DFT results

[r2SCAN+rVV10] freestanding HfO2 membrane with (110) faces and 8 cation layers, derived from the monoclinic P21/c polymorph, with 3 NH3 taken up on each face per 38 Å² cell (remark: not checked against measurements): mean bond length of NH2 bound to 2 cations (at the surface) = 2.26 Å, mean Bader charge of NH2 bound to 2 cations (at the surface) = -0.62 e, mean Bader charge of NH3 bound to no cations (at the surface) = 0.01 e, mean bond length of NH3 bound to 1 cation (at the surface) = 2.32 Å, mean Bader charge of NH3 bound to 1 cation (at the surface) = 0.06 e, mean bond length of O bound to 3 cations (at the surface) = 2.10 Å
[r2SCAN+rVV10] Pca2_1 Hf0.5Zr0.5O2 (101) slab in vacuum (8 cation layers), polar axis c, Hf and Zr in alternate planes, with 1 × (NH2⁻ added on the positive face and H⁺ added on the negative face) per 37 Å² cell (remark: not checked against measurements): mean bond length of NH2 bound to 2 cations (at the polarization's positive face) = 2.33 Å, mean Bader charge of NH2 bound to 2 cations (at the polarization's positive face) = -0.61 e, mean bond length of O bound to 2 cations (at the polarization's positive face) = 2.03 Å, mean Bader charge of O bound to 2 cations (at the polarization's positive face) = -1.29 e, mean bond length of O bound to 3 cations (at the polarization's positive face) = 2.13 Å, mean Bader charge of O bound to 3 cations (at the polarization's positive face) = -1.33 e
[r2SCAN+rVV10] free-standing (001) slab of tetragonal (P42/nmc) ZrO2 with 6 cation layers, indexed on a 3.6 × 3.6 × 5.2 Å cell, with 1 NH3 taken up on each face per 26 Å² cell (remark: not checked against measurements; the film left that phase as it relaxed, and what it became depends on the search; sensitive to the arrangement of H): mean bond length of NH2 bound to 2 cations (at the face with the lower vacuum level) = 2.26 Å, mean Bader charge of NH2 bound to 2 cations (at the face with the lower vacuum level) = -0.57 e, mean bond length of O bound to 2 cations (at the face with the lower vacuum level) = 2.02 Å, mean Bader charge of O bound to 2 cations (at the face with the lower vacuum level) = -1.28 e, mean bond length of O bound to 3 cations (at the face with the lower vacuum level) = 2.15 Å, mean Bader charge of O bound to 3 cations (at the face with the lower vacuum level) = -1.35 e